Computed values

ordered GaP0.2As0.8 (R3m), biaxial ε∥ = +0.5%, (0001) plane / DFT (LDA) / theoretical band gap: 0.46 eV; vs lab value: GaP0.2As0.8 (alloy, F-43m): band gap 1.67 eV (polycrystal, 1e+17 carriers per cm³, 300 K, direct, electroreflectance)
InGaMgO4 (R3m) / DFT-PBEsol / theoretical band gap: 2.06 eV
L10 FePt (P4/mmm), biaxial ε∥ = +0.5%, (001) plane / LDA (VWN) / theoretical band gap: 0.00 eV
ordered Ge0.25Si0.75O2 (P2/m) / HSE06@PBE / theoretical band gap: 5.52 eV
SnMgS2 (P4mm) / HSE06@PBE / theoretical band gap: 1.25 eV
Cs2SnCl3I3 (R3m) / PBEsol0 / theoretical band gap: 2.36 eV
Ni3Te2 (P21/m), +1% biaxial strain in the (001) plane / revPBE / theoretical band gap: 0.00 eV
MgCdGe2P4 (I-4), biaxial ε∥ = +1.2%, (001) plane / HSE06@PBE / theoretical band gap: 2.00 eV
CoFe (Cmmm) / PW91 / theoretical band gap: 0.00 eV; vs lab value: CoFe (phase not stated): band gap 0 eV (metallic, no gap)
LiCaGaAs2 (P3m1), biaxial ε∥ = -1.2%, (0001) plane / DFT (LDA) / theoretical band gap: 0.00 eV
half-Heusler TiPtGe (F-43m), +2.4% strain along the [001] axis, no transverse cell relaxation / GW (G0W0 from PBE) / theoretical band gap: 1.15 eV
Cd6S4TeSe (R3) / HSE06@PBE / theoretical band gap: 1.62 eV
Mg3HgS3Se (Pm) / DFT-PBE / theoretical band gap: 1.49 eV
TiO2 (Fm-3m), using the HfO2 cell parameters / DFT (LDA) / theoretical band gap: 0.92 eV; vs lab value: TiO2 (TiO2(B)): band gap 3.0 eV (n-type)
ordered KCl0.5Br0.5 (R-3m), biaxial ε∥ = +1.6%, (0001) plane / GW (G0W0 from PBE) / theoretical band gap: 7.19 eV
Ba2HfZrO6 (P4/mmm) / vdW-DF-cx / theoretical band gap: 3.21 eV